Simulation summary

Q: What does DD-RSH-CAM give for an In dopant on a Si site (InSi) in zincblende GeSi?
A: The shortest In–Ge bond length, q = 0 is 2.53 angstrom and the displacement of In from the lattice site in charge state 0 is 0.02 angstrom.